DFT results

| formula | symmetry | case | theory | remark | result |
|---|---|---|---|---|---|
| amorphous MoO3 with 4.1 OH per nm² (a model of molybdenum's native oxide) | - | reaction O-H* + MoF6 → O-MoF5* + HF, 1.46 nm² cell | optB88-vdW//r2SCAN+rVV10 | r2SCAN+rVV10 missed its lab check on barriers; a higher saddle may lie on the way; an unconfirmed saddle; one patch of a glass that a learned potential made | energy barrier with respect to the adsorbed state 1.10 eV; TS energy relative to separated reactants 0.76 eV |
| amorphous InGaZnO4 (a-InGaZnO4) | - | O atom (bonded to 2 In and 1 Ga; 2.46 Å from the defect) at interstitial H (charge +1; as a hydroxyl; nearest metals Zn at 2.4 Å, Ga at 2.5 Å, In at 2.8 Å, In at 2.9 Å and Zn at 2.9 Å) | r2SCAN | such values missed their lab check; a learned potential made the glass; includes a lasting rearrangement of the glass; the sign means little, as η is near 1 | NQCC C_Q for ¹⁷O -5.07 MHz; EFG asymmetry parameter η 0.99 |
| Pd3 cluster on Mo(110) | - | lowest form found, unreacted with the surface | RPBE | the same calculation in r2SCAN+rVV10 missed its lab check | energy gain per atom on clustering of isolated adatoms (positive if clustering is favourable) 0.04 eV; reaction energy for cluster(N) → cluster(N−1) + isolated adatom, all adsorbed 0.08 eV; Eb/n relative to isolated gas-phase atoms (positive = bound) 3.80 eV |
| (Li, Y)-codoped w-ZnO with Li on 16.7% and Y on 16.7% of cation sites | - | stress-free, one quasi-random Zn32Li8Y8O48 cell | r2SCAN+rVV10 | not checked against measurements | static dielectric tensor component ε11 = ε22 at constant strain (3 ∥ c) 10.01; static dielectric constant along c at fixed strain 12.67 |
| hexagonal Ru | P63/mmc, No. 194 | free-standing 1.07 nm thick (0001) film, 5 atomic layers, 300 K, current along [1-100] | PBEsol on rescaled r2SCAN geometries | not checked against measurements | ballistic conductance per unit width at E − EF = -0.2 eV 22.0 G₀/nm; ballistic conductance per unit width at E − EF = -0.1 eV 23.4 G₀/nm; ballistic conductance per unit width at E − EF = +0.1 eV 25.2 G₀/nm; ballistic conductance per unit width at E − EF = +0.2 eV 25.0 G₀/nm |
| 4-layer stack of H-MoTe2 in AbA BcB CaC AcA stacking | - | sites lettered from the bottom, anions in capitals | LDA | not checked against measurements | change in average atomic-site electrostatic potential from layer 1 to layer 2 (numbered from the bottom up) -55.0 mV; change in average atomic-site electrostatic potential from layer 2 to layer 3 (numbered from the bottom up) -66.3 mV; change in average atomic-site electrostatic potential from layer 3 to layer 4 (numbered from the bottom up) -15.8 mV |
| gas-phase ion-pair formation e⁻ + RhMe(CO) → RhMe⁻ + CO⁺ + e⁻ | - | - | B2GP-PLYP-D3(BJ)//ωB97X-D3(BJ) | not checked against measurements; spin-contaminated | thermochemical reaction threshold ΔE(0 K) 15.72 eV |
| interstitial H in a stack of monoclinic HfO2(001) between TaN(001) electrodes | - | 1.8 Å from the electrode's outer plane at interface 1, 7.5×10¹³ per cm² | PBEsol | one site in one model | electrons donated by the defect to the electrode (Bader) -0.11; Bader charge on H -0.58 e |
| HfO2:(V,N) in the polar Pca2₁ phase, 6.25% cation-site V and 3.12% anion-site N | - | stress-free, one quasi-random Hf30V2O62N2 cell, uniform polarization reversal with the polar and spacer layers swapping roles | r2SCAN+rVV10 | - | mean anion–cation relative displacement 0.513 Å; effective charge of an anion over its travel -1.93 e |
| interstitial Cu in amorphous MgSiO3 | - | charge +2, Fermi level at mid-gap, mean over cells' lowest sites | HSE06 on r2SCAN geometries | not checked against measurements; a learned potential made the glass; the glass settled further in some cells | dissolution energy with respect to a free Cu atom -1.12 eV |
| amorphous indium gallium zinc oxide with an atomic ratio of In:Ga:Zn = 5:1:6 | - | O atom (neighbours Zn at 1.92 Å (which has 4 O), In at 2.05 Å (6 O), Zn at 2.11 Å (4 O), In at 2.22 Å (6 O); 2.54 Å from the defect) at interstitial H (charge 0; as H on metal; nearest metals Zn at 1.7 Å, In at 2.3 Å, In at 2.5 Å, In at 3.1 Å and Zn at 3.2 Å) | LAK on r2SCAN geometries | a learned potential made the glass; the structure isn't a minimum in HSE06; this form is never the stable one in HSE06 | local s spin magnetization inside the PAW sphere 0.003 electrons; p-electron spin moment of the atom within its PAW sphere 0.089 electrons |
| an isolated pair of neutral N and Au atoms | - | lowest electronic state found | scalar-relativistic r2SCAN | - | highest occupied molecular orbital (HOMO) energy at r = 0.2 Å -6.62 eV; highest occupied molecular orbital (HOMO) energy at r = 0.25 Å -6.55 eV; highest occupied molecular orbital (HOMO) energy at r = 0.3 Å -6.07 eV; highest occupied molecular orbital (HOMO) energy at r = 0.35 Å -5.73 eV; highest occupied molecular orbital (HOMO) energy at r = 0.4 Å -5.57 eV; highest occupied molecular orbital (HOMO) energy at r = 0.45 Å -5.16 eV |
| NbI4 | Cmc21 | - | optB88-vdW//rev-vdW-DF2 | not checked against measurements | ΔEf (from solid Nb and I₂ gas) -0.87 eV atom⁻¹ |
| gas-phase ligand-exchange pathway from Co(tmeda)Cl2 + Si2H6 to CoH(tmeda)Cl + SiH3SiH2Cl | - | tmeda: tetramethylethylenediamine | transition-state theory with Eckart tunneling on r2SCAN-D4//ωB97X-D3(BJ) | not checked against measurements | log₁₀ of the rate coefficient in cm³ molecule⁻¹ s⁻¹ at 100 °C in the high-pressure limit -28.1; log₁₀ of the rate coefficient in cm³ molecule⁻¹ s⁻¹ at 200 °C in the high-pressure limit -25.4; log₁₀ of the rate coefficient in cm³ molecule⁻¹ s⁻¹ at 300 °C in the high-pressure limit -23.6; log₁₀ of the rate coefficient in cm³ molecule⁻¹ s⁻¹ at 400 °C in the high-pressure limit -22.3 |
| Y,Ta-codoped polar orthorhombic ZrO2 (Pca2₁) with 3.12% Y and 3.12% Ta on the cation sites | - | stress-free, one quasi-random Zr30YTaO64 cell, uniform polarization reversal with oxygen crossing the cation planes, through Pbcm | LDA | not checked against measurements | transition-state energy for polarization switching, relative to the initial polar state 131.4 meV per formula unit; E_reversed − E_initial (dopants fixed in place) 0.0 meV per formula unit; spontaneous polarization Ps (half the switched charge along c) 66.3 μC/cm2 |
| gas-phase reaction HfF(OMe)3 → HfF(OMe)2 + OMe | - | - | a collision-limit estimate on PBE0-D3(BJ) | not checked against measurements | upper bound on log10(k∞/s⁻¹) at 200 °C -31.6; upper bound on log10(k∞/s⁻¹) at 300 °C -22.5; upper bound on log10(k∞/s⁻¹) at 400 °C -16.1 |
| bare W(110) | - | reaction MoF6 → MoF6* (between the inhibitors) at a full inhibitor layer of pyridine (bound by pyridine → C5H4N* + ½ H2; 4.7 per nm²), less one molecule per cell,, 1.48 nm² cell, gas at 10 Pa | transition-state theory on optB88-vdW//r2SCAN+rVV10 | not checked against measurements; from a constrained structure, not a true saddle; the adsorbed precursor is ionized, so this holds only at about one per cell; the inhibitors move aside, over an unknown barrier; the top may be a constrained point on the way into the layer; with estimated vibrations | log10 of the rate constant from the adsorbed state in s⁻¹ at 400 °C 12.3 |
| OH-terminated α-cristobalite SiO2(101) with 4.9 single Si-OH groups per nm² | - | band of the C-C stretch of CH bonded to two C and Hf (mixed with the bend of CH bonded to two C and Hf; the highest in wavenumber of 3 such; 2 modes per cell) at the reacting site after the step O-H* + Hf(MeCp)2Me(OMe) → O-Hf(MeCp)2(OMe)* + CH4, 1.6 nm² cell | r2SCAN+rVV10 | such values missed their lab check in r2SCAN+rVV10; the product may have lower forms | harmonic band position averaged over modes with intensities as weights 1526 cm^-1; harmonic wavenumber ν̃ of the deuterated analogue (D instead of H) 1485 cm^-1 |
| S substituting for Al at the coincidence interface of Al-terminated θ-CuAl2(001) with two sheets of graphene | - | one solute atom per 1.08 nm², matched at 3:20 surface cells, rotated by 15°, graphene strained by 3.5% and -0.4% | r2SCAN+rVV10 | not checked against measurements; an idealized interface, with no sites tried inside the graphene | free-surface segregation energy from a substitutional site in bulk CuAl2 (negative if bound) (solute on the graphene fracture surface) 2.96 eV |
| amorphous Si3N4 film surface with NH2 and NH site densities of 4.3 and 4.3 nm⁻², respectively | - | reaction [C4H11N]* + MoCl5 → [C4H11N]·MoCl5 at a full inhibitor layer of butylamine (bound by BuNH2 → C4H11N*; 1.7 per nm²), 1.16 nm² cell | rev-vdW-DF2//r2SCAN+rVV10 | not checked against measurements; its edge-sharing tetrahedra may be unusually reactive; one patch of a glass that a learned potential made; the slab has a lower form | E(adsorbed products) − E(separated reactants) -1.73 eV; ΔE, separated reactants → separated products -0.52 eV |
| gaseous SiF3(OtBu)⁻ | - | doublet, in loosely held pieces, anion of: (tert-butoxy)trifluorosilane | ωB97X-D3(BJ) | - | vibrational zero-point energy 3.524 eV |
| rhombohedral LaAlO3 | R-3c, No. 167 | Si substitutional on Al (SiAl) | HSE06 | - | nearest-neighbour distance dNN of Si (neighbour: O), charge +1 1.81 Å; displacement of Si from the lattice site in charge state +1 0.00 Å |
| elementary step Ti(NH2)I3* → Ti(NH2)I2* + I* at the N/Ti-terminated (100) surface of TiN | - | - | RPBE//rev-vdW-DF2 | this method puts whole depositions too far uphill | reaction energy at infinite separation of the adsorbed species 0.37 eV |
| planar-constrained hexagonal h-Al0.83Sc0.17N with 8.33% of the cations replaced by Gd | - | stress-free, one quasi-random Al36Sc8Gd4N48 cell | LDA | not checked against measurements | unit-cell dimension a 3.402 Å; lattice parameter c 4.284 Å |